When La at the fcc Cu Σ5 (310)[001] symmetric tilt GB (solute swapped for a Cu atom 1.5 Å from the plane of the boundary, one per 0.81 nm² of boundary area) is calculated with DFT-r2SCAN (remark: this method missed its lab check; the solute relaxes over 1 Å off that site), the segregation energy from a substitutional site in bulk Cu (negative if bound) is -2.01 eV. When W at the coincidence interface of Cu(111) with C-terminated 3C-SiC(-1-1-1) (substituting on the most open Cu site, one solute atom per 0.72 nm², matched at 13:9 surface cells, rotated by 13.9°, SiC strained by -1.4% and -1.4%) is calculated with DFT-r2SCAN (remark: not checked against measurements; an idealized interface, with no sites tried inside the SiC), the segregation energy from a substitutional site in bulk Cu (negative if bound) is -0.24 eV. When Ni solute at the Cu(111)∥BLG coincidence-lattice interface (solute density one per 0.66 nm², 12:13 coincidence cell, 16.1° rotation, graphene strained by -1.5% and -1.5%) is calculated with RPBE+D4 (remark: not checked against measurements; an idealized interface, with no sites tried inside the graphene), the segregation energy from a substitutional site in bulk Cu (negative if bound) (most stable site) is 0.03 eV. We ran DFT-PBEsol on interfacial Cl in the Cu(111)/Al2O3(0001) coincidence interface (alpha polymorph of Al2O3, O-terminated) (one solute per 0.72 nm² of interface, lattice-matched at 13:4 surface cells with a 13.9° twist, mismatch strain of -4.2% and -4.2% taken up by Al2O3) (remark: not checked against measurements; an idealized interface, with no sites tried inside the Al2O3) and found that its segregation energy from a substitutional site in bulk Cu (negative if bound) (most stable site) is -0.62 eV.